{"compound": "a single Rh adatom on bare NiAl(110)", "system": "unreacted with the surface", "method": "r2SCAN+rVV10", "remark": "this method missed its lab check", "adatom binding energy E_b, free-atom reference (positive = bound) [eV]": 4.60}
{"compound": "single aluminum atom on the (110) face of tungsten", "system": "unreacted adsorbed state", "method": "GGA-PBEsol", "remark": "the same calculation in r2SCAN+rVV10 missed its lab check", "adatom binding energy E_b, free-atom reference (positive = bound) [eV]": 4.24}
{"compound": "single Ir adatom on bare CoSi2(111), ending in a Si-Co-Si trilayer", "system": "including reactions with the surface", "method": "r2SCAN+rVV10", "remark": "this method missed its lab check; it reacts with the surface, and a lower structure may well be missing", "adatom binding energy E_b, free-atom reference (positive = bound) [eV]": 7.97}
{"compound": "Au monomer on bare TiC(100)", "system": "unreacted adsorbed state", "method": "RPBE", "remark": "the same calculation in r2SCAN+rVV10 missed its lab check", "adatom binding energy E_b, free-atom reference (positive = bound) [eV]": 1.53}
{"compound": "single Ir adatom on bare C54-TiSi2(001)", "system": "including reactions with the surface", "method": "RPBE", "remark": "the same calculation in r2SCAN+rVV10 missed its lab check; may include a change of the surface itself; it reacts with the surface, and a lower structure may well be missing; the thin slab distorts; the surface is metastable, as it has a lower form", "adatom binding energy E_b, free-atom reference (positive = bound) [eV]": 7.54}
{"compound": "adsorbed Ta monomer on the clean (001) surface of beta-Mo2N", "system": "unreacted adsorbed state", "method": "RPBE", "remark": "the same calculation in r2SCAN+rVV10 missed its lab check", "adatom binding energy E_b, free-atom reference (positive = bound) [eV]": 5.40}
{"compound": "Ir monomer on monolayer WS2", "system": "unreacted adsorbed state", "method": "HSE06+D3(BJ)//r2SCAN+rVV10", "remark": "the same calculation in r2SCAN+rVV10 missed its lab check", "adatom binding energy E_b, free-atom reference (positive = bound) [eV]": 2.74}
{"compound": "Ta monomer on bare TaC(100)", "system": "unreacted adsorbed state", "method": "r2SCAN+rVV10", "remark": "this method missed its lab check", "adatom binding energy E_b, free-atom reference (positive = bound) [eV]": 5.23}